First-principles data

Formula & System & Functional & Remark & Bader charge of the kicked Si (before the kick) [e] & Mean Bader charge of the Si bonded to it (before the kick) [e] \\
\hline
bromine-modified silicon (100) (starting surface: clean, p(2×2) asymmetric dimers, amount added: 13.5 atoms/nm²) & recoil ejection of SiBr3 from the surface, surface-normal impulse toward the vacuum on all of SiBr$_3$, linked to the slab by 1 Si–Si bond, its Si located 2.04 Å below the uppermost atom, 1.18 nm² cell at 0 K & DFT (r2SCAN) & Bader's method divides the host's own bonds unreliably & 1.90 & 1.26 \\